Calculations on CoFe3B2 (Fmm2, No. 42) with PET-OMat-S (machine-learned potential) yield a V/N of 8.9 A^3/atom. Calculations on Ga4AsP3 (P-43m) with GFN1-xTB (tight binding) yield a V/N of 22.9 A^3/atom.